First-principles data

| Compound | Symmetry | Case | Theory | Remark | Result |
|---|---|---|---|---|---|
| amorphous phase of In-Ga-Zn-O with 1:2:1 cation stoichiometry | - | O atom (bonded to 2 In and 1 Ga at 1.85 to 2.12 Å), non-defective cell, melt-quench realization 7 | LAK on r2SCAN geometries | such values missed their lab check; a learned potential made the glass | ¹⁷O QCC (C_Q) 5.34 MHz |
| alpha-Al2O3 | #167 | pair made of a substitutional magnesium impurity at the aluminum site and a substitutional zinc impurity at the aluminum site, lowest-energy structure taken separately for each charge | hybrid DFT (HSE06) | the supercell may bias an open shell's anisotropy; not checked against measurements | E_f(strained) − E_f(unstrained) for q = +1 at E_F = E_VBM, hydrostatic ΔV/V_0 = -1.5% 246 meV; E_f(strained) − E_f(unstrained) for q = +1 at E_F = E_VBM, hydrostatic ΔV/V_0 = +1.5% -248 meV; change in defect formation energy at -2% biaxial strain in the (001) plane for charge state +1, with the Fermi level at the VBM 587 meV; change in defect formation energy at +2% biaxial strain in the (001) plane for charge state +1, with the Fermi level at the VBM -470 meV; formation energy at -1% strain under [100] uniaxial stress relative to the unstrained crystal, charge state +1, energetically most favourable orientation, Fermi level at the valence band maximum 94 meV; formation energy at +1% strain under [100] uniaxial stress relative to the unstrained crystal, charge state +1, energetically most favourable orientation, Fermi level at the valence band maximum -95 meV |
| AlN with dual cation substitution by Sr (8.33%) and Hf (8.33%) in the layered-hexagonal (h-BN-type) phase, layers held planar | - | zero stress, one Al40Sr4Hf4N48 special quasirandom structure (SQS) | r2SCAN+rVV10 | - | effective coordination number of Al 4.2; mean bond distance of Al to its bonded neighbours 1.952 Å; effective coordination number of Sr 4.9; mean bond distance of Sr to its bonded neighbours 2.346 Å; effective coordination number of Hf 4.8; mean bond distance of Hf to its bonded neighbours 2.100 Å |
| HfZrO4 | Pc | La on Hf's site next to Sc on Hf's site, polar orthorhombic phase, Hf and Zr in alternate (001) planes, charge -1, spin 1/2, about C1 symmetry, nucleus: Sc with 7 O at 2.06 to 2.31 Å, part of the defect, 2.1 Å from the atom with the most spin | PBEsol on HSE06 geometries | not checked against measurements; this charge is never the stable one | e²qQ/h of ⁴⁵Sc 22.0 MHz |
| amorphous indium-gallium oxide (1:2 In:Ga) | - | O atom (neighbours Ga at 1.85 Å (which has 4 O), Ga at 1.89 Å (4 O), Ga at 2.05 Å (5 O); 2.8 Å from the defect) at an O vacancy (charge +2; the missing O was bonded to 1 In and 2 Ga; nearest metals In at 2.1 Å, Ga at 2.2 Å, Ga at 2.4 Å, Ga at 3.0 Å and Ga at 3.7 Å) | HSE06 on r2SCAN geometries | such values missed their lab check; a learned potential made the glass; includes a lasting rearrangement of the glass | ¹⁷O QCC (C_Q) -6.60 MHz; η_Q 0.81 |
| GaP | - | pair made of a substitutional cadmium impurity at the gallium site and a phosphorus vacancy, charge 0, atom: Cd with 3 P at 2.65 to 2.66 Å and 3 Ga at 3.12 to 3.28 Å, part of the defect | PBEsol ΔSCF on r2SCAN geometries | such values missed their lab check, which had only other elements; one k-point can split like atoms by about 0.3 eV | Cd 3d binding energy minus that of cadmium substituting for gallium in charge state -1 0.60 eV |
| N substituting for O near the interface of Al2O3 on Al0.25Ga0.75N(0001) | - | 1.1 Å into amorphous Al2O3 from interface 2 (N face, (000-1), of Al0.25Ga0.75N), site bonded to 3 Al | DFT (r2SCAN) | one site in one model; the same calculation in HSE06 missed its lab check | +1/0 trap level above the Al0.25Ga0.75N valence band edge 0.17 eV; 0/-1 trap level above the Al0.25Ga0.75N valence band edge 1.64 eV |
| amorphous phase of In-Ga-Zn-O with 1:4:1 cation stoichiometry | - | O atom (of a hydroxyl; neighbours Zn at 1.90 Å (which has 4 O), Zn at 1.95 Å (4 O), Ga at 2.26 Å (5 O); H at 1.005 Å; 1.01 Å from the defect) at interstitial H (charge +1; as a hydroxyl; nearest metals Ga at 2.3 Å, Zn at 2.4 Å, Zn at 2.4 Å, Ga at 2.7 Å and Ga at 3.0 Å), broadening of 1 eV, energy axis shifted so the ZnO peak matches experiment | r2SCAN with a full core hole | such values missed their lab check; a learned potential made the glass | E_onset (O K-edge, σ = 0.25 Mb) 533.83 eV; E_centroid (O K-edge XAS, 528–548 eV) 539.94 eV; photon energy of the 1st of 4 absorption maxima at the oxygen K edge 536.2 eV; O K-edge absorption peak energy (2nd of 4 peaks) 538.7 eV; oxygen K-edge NEXAFS peak position (3rd peak out of 4) 540.3 eV; E_peak (O K-edge XAS, peak 4 of 4) 545.5 eV |
| GaN | - | pair made of a substitutional boron impurity at the gallium site and a substitutional scandium impurity at the gallium site, q = 0, point group Cs | PBEsol at r2SCAN's lattice | - | mean B–N distance (defect B to 3 N neighbours) 1.633 Å |
| Ru substituting for Ti at the coincidence interface of C54 TiSi2(001) with Ta-terminated WC-type TaN(0001) | - | one solute atom per 1.38 nm², matched at 7:19 surface cells, rotated by 4.2°, TaN strained by -1.2% and -1.8%, with a the shortest axis and c the longest | DFT-PBEsol | not checked against measurements; an idealized interface, with no sites tried inside the TaN | energy change on moving the solute from a substitutional site in bulk TiSi2 to the most stable segregation site -0.72 eV |
| O at an interstitial site near the interface between (0001)-oriented 4H-SiC and its Al2O3 overlayer | - | 0.4 Å into the amorphous Al2O3 from interface 2, the C face, (000-1), of 4H-SiC against Al2O3, bonded to 1 C + 2 Si at charge +2, bonded to 1 Al + 1 C at charge -2, Fermi level at the VBM of 4H-SiC, against O2 molecules | HISS | one site in one model; includes a wider rearrangement of the stack; involves a charge that breaks a bond of the interface's own; not converged with the cell's size; not checked against measurements | E_f (q = -1) -0.13 eV; E_f (q = -2) 0.39 eV |
| substitutional Sb on the Ru site in amorphous Ru50Zr50 | - | averaged over sites | PBEsol on r2SCAN geometries | not checked against measurements; a learned potential made the glass; sites were chosen for an easy hop of the host's atom | vacancy exchange barrier with a neighboring Ru vacancy 0.93 eV |
| adlayer of CH on the Al-terminated (110) surface of D0₂₃-type ZrAl3 | - | in-plane cell area 1.47 nm² | rev-vdW-DF2 | not checked against measurements | average formation energy per adsorbate with respect to CH4 and H2 gases, 0.7 adsorbates/nm² 1.05 eV; average formation energy per adsorbate with respect to CH4 and H2 gases, 4.1 adsorbates/nm² 1.31 eV; average formation energy per adsorbate with respect to CH4 and H2 gases, 6.1 adsorbates/nm² 1.37 eV; average formation energy per adsorbate with respect to CH4 and H2 gases, 8.2 adsorbates/nm² 1.43 eV |
| lone Hf adatom at a square-microfaceted A step on Cu(111) | - | - | r2SCAN+rVV10 | the adatom is metastable, as it's lower once it enters or rearranges the surface | relative energy of the lower-edge step site (terrace = 0) -1.156 eV |
| gas-phase dissociative electron attachment e⁻ + NiCpF → NiF⁻ + Cp | - | - | CCSD(T)//ωB97X-D3(BJ) | not checked against measurements; a ground state's spin is unsure; an electronic state is unsure | thermodynamic threshold (T = 0 K) 2.63 eV |
| bixbyite In2O3 | - | pair made of a substitutional gallium impurity at the indium site and a substitutional molybdenum impurity at the indium site, charge +1, spin 1, on the In site with 6 O at a mean 2.18 Å and the In site with 6 O at a mean 2.19 Å, about C1 symmetry, nucleus: Mo with 6 O at 2.00 to 2.17 Å, part of the defect and with the most spin | hybrid DFT (HSE06) | - | net unpaired spin inside the atomic Voronoi polyhedron 1.628 electrons; s contribution to the site's PAW-sphere spin magnetisation 0.007 electrons; integrated p spin density inside the atomic PAW sphere -0.001 electrons; d contribution to the site's PAW-sphere spin magnetisation 1.482 electrons; f-electron spin density integrated over the atomic PAW sphere 0.001 electrons |
| single Al adatom on a MoTe2 monolayer | - | - | r2SCAN+rVV10 | this method missed its lab check on metal adatoms | ΔE_ads from the free atom (negative = exothermic) -1.440 eV |
| Si | - | interstitial palladium atom, charge state q = 0 | hybrid DFT (HSE06) | rough, as an atom is too loosely held to be harmonic | on-site IFC of Pd (isotropic) 3.1 eV/Å² |
| amorphous SiO2 with 4.1 OH per nm² | - | Sn atom (in Cl2Sn; bonded to 2 Cl, and to 2 O of the surface) of the adsorbed product of the step O-H* + O-SnCl3* → (O)2SnCl2* + HCl (earlier: SnCl4 binds at O-H and loses Cl as HCl), coverage 0.69 per nm² | r2SCAN ΔSCF on r2SCAN+rVV10 geometries | not checked against measurements; one small patch, and a learned potential made the glass; the surface is metastable, as it has a lower form; the product may have lower forms | E_B(Sn 3d5/2) − E_B(Sn 3d5/2 of Sn bonded to 4 Cl in gas-phase SnCl4) -0.92 eV; initial-state contribution to the Sn 3d5/2 core-level shift relative to Sn bonded to 4 Cl in gas-phase SnCl4 -0.43 eV; final-state contribution to the Sn 3d5/2 core-level shift relative to Sn bonded to 4 Cl in gas-phase SnCl4 -0.49 eV |
| hydroxylated (-111) face of monoclinic-phase HfO2 with singly coordinated OH at 2.3 nm⁻² and bridging OH at 2.3 nm⁻² | - | band of the O-H stretch of OH bonded to Hf (one mode per cell) at the reacting site before the step O-H* + AlEt3 → O-AlEt2* + C2H6, in-plane cell area of 1.3 nm² | DFT-PBEsol | - | mean internuclear distance r of the bonds taking part in the stretch 0.972 Å |
| H-transfer step AlH(N(CH3)3)* → Al(N(CH3)3)* + H* on the Al-terminated Ni2Al3(10-11) surface | - | - | RPBE//rev-vdW-DF2 | this method puts whole depositions too far uphill | ΔE_r (each adsorbed species calculated separately) -0.38 eV |
| clean Ru(0001) | - | band of the skeletal bend at C bonded to O and Ru (mixed with the skeletal bend at Ru bonded to C and 9 Ru; 2 modes per cell) at the reacting site before the step W(CO)5* → W(CO)4* + CO* (earlier: W(CO)6 dissociates at its bond to CO), in-plane cell area of 1.0 nm² | DFT-PBEsol | such values missed their lab check in r2SCAN+rVV10 | intensity-weighted ⟨ν̃_harm⟩ 416 cm-1 |
| clean Rh(111) | - | ordered monolayer of the carboxylic acid C7H5F9O2 (R-COOH → RCOO* + ½ H2, R = 1H,1H,2H,2H-perfluorohexyl), Γ = 2.3 molecules nm⁻², 1/cell | BEEF-vdW on rev-vdW-DF2 geometries | this kind of calculation missed its lab check; such changes were mostly too negative | overlayer-induced change in work function ΔW -0.58 eV |
| V_O filled by one H in amorphous In-Sn-O, In:Sn = 9:1 | - | defect charge -1, H bridging two In at 1.90 and 2.01 Å, H to nearest O 2.57 Å | DFT (r2SCAN) | a learned potential made the glass; this method's wavenumbers just missed their lab check | highest harmonic vibrational frequency of H 1283 cm-1; Bader charge of the hydrogen atom -0.46 e |